DFT results

Calculations on SnLa2PbO6 (space group R3, rhombohedral) with B1WC yield a calculated minimum direct band gap of 3.949 eV.
With DFT-HSE06, we obtain for WScN3 (space group Pm, monoclinic) (cell parameters taken from YWN3) a calculated minimum direct band gap of 1.399 eV.